Simulation summary

Calculations on the (11-20) surface of YNbN2 (space group P63/mmc) (7.9 Å film) with r2SCAN meta-GGA yield a work function Φ of 3.14 eV.

With HISS, we obtain for orthorhombic molybdenum platinum silicide (Mo12PtSi3) (space group Pmmm) a mean density of states in a window of roughly ±0.4 eV centred on E_F of 0.382 states/eV per atom.

Calculations on a neutral Mg-on-Ge antisite in BaMg4GeSi2 (space group P4/mmm) (32-atom cell) with HISS yield a mean density of states in a window of roughly ±0.4 eV centred on E_F of 0.176 states/eV per atom.

With GGA-PBEsol, we obtain for monoclinic palladium platinum telluride (PdPt7Te12) (space group Pm) a volume of 23.4 Å3/atom.

With AM05, we obtain for the (10-11) surface of Ni2Se3 (space group R-3c) (5.0 Å film) a work function Φ of 4.98 eV.

Calculations on the (100) surface of PdTl2Br2Cl4 (space group I4/mmm) (10.4 Å film) with HSE06 hybrid DFT yield an E_vac − E_VBM of 7.68 eV.

Calculations on a neutral Si vacancy (site 1 of 2) in In2SiO5 (space group P-1) (32-atom cell) with HSE06 hybrid DFT yield a mean outward displacement of first-shell atoms from the defect site of 0.211 angstrom and a maximum host-atom displacement Δr_max of 0.434 angstrom.

With HSE06 hybrid DFT, we obtain for rhombohedral Ni3Cu intermetallic (space group R-3m) a net magnetic moment μ of 0.63 Bohr magnetons per atom.

Calculations on the point defect Cl_Se (site 7 of 7) in trigonal Hf1 Se7 Te3 Zr4 (space group P3m1) (1 of 21 replaced) with HSE12s yield a mean density of states in a window of roughly ±0.4 eV centred on E_F of 0.220 states/eV per atom.

Calculations on tetragonal Y3Zn2Ga intermetallic (space group P4/mmm) with rev-vdW-DF2+U yield a mean density of states in a window of roughly ±0.4 eV centred on E_F of 0.818 states/eV per atom.

With Stillinger-Weber (force field), we obtain for orthorhombic mercury zinc sulfide (Hg2ZnS3) (space group Cmc21) a frequency of the lowest Γ-point optical mode (negative values denote imaginary frequencies) of 58.22 1/cm.

With r2SCAN meta-GGA, we obtain for a (110) slab of monoclinic lanthanum copper fluoride (LaCu2F6) (space group C2/m) (7.4 Å thick layer) a surface energy σ of 0.33 J/m².